{"compound": "Ba6Gd2Te3O18", "space_group": "R-3m", "method": "DFT-r2SCAN", "modulus of rigidity [GPa]": 57, "elastic modulus (E) [GPa]": 147}
{"compound": "Cu2HgSnTe2Se2", "space_group": "C2", "method": "r²SCAN+rVV10", "modulus of rigidity [GPa]": 20, "elastic modulus (E) [GPa]": 55}
{"compound": "BaIr₂Si₂", "space_group": "P2₁/c, #14", "method": "DFT-r2SCAN", "modulus of rigidity [GPa]": 49, "elastic modulus (E) [GPa]": 131}
{"compound": "Bi₂Ti₂O₇", "space_group": "P2₁, #4", "method": "DFT-r2SCAN", "modulus of rigidity [GPa]": 52, "elastic modulus (E) [GPa]": 130}
{"compound": "Cu2AlBSe4", "space_group": "I-4", "method": "DFT-r2SCAN", "modulus of rigidity [GPa]": 40, "elastic modulus (E) [GPa]": 104}
{"compound": "MgMo₂O₇", "space_group": "P2₁, #4", "method": "DFT-r2SCAN", "modulus of rigidity [GPa]": 16, "elastic modulus (E) [GPa]": 39}
{"compound": "Cs₇LiPb₈", "space_group": "Pa-3, #205", "method": "r²SCAN+rVV10", "modulus of rigidity [GPa]": 5, "elastic modulus (E) [GPa]": 13}
{"compound": "HfTi₃Ir₄GeSb₃", "space_group": "P-4m2, #115", "method": "DFT-r2SCAN", "modulus of rigidity [GPa]": 52, "elastic modulus (E) [GPa]": 142}
{"compound": "In2Si2O7", "space_group": "P41212", "method": "DFT-r2SCAN", "modulus of rigidity [GPa]": 74, "elastic modulus (E) [GPa]": 196}
{"compound": "ScAlO3", "space_group": "C2/m", "method": "DFT-r2SCAN", "modulus of rigidity [GPa]": 85, "elastic modulus (E) [GPa]": 219, "experiment": "ScAlO3 (perovskite, Pnma): shear modulus 140 GPa (isotropic aggregate value)"}
{"compound": "YTa₂O₅N", "space_group": "P2₁, #4", "method": "DFT-r2SCAN", "modulus of rigidity [GPa]": 96, "elastic modulus (E) [GPa]": 248}
{"compound": "MgSn₄Te₅", "space_group": "C2/m, #12", "method": "r²SCAN+rVV10", "modulus of rigidity [GPa]": 28, "elastic modulus (E) [GPa]": 69}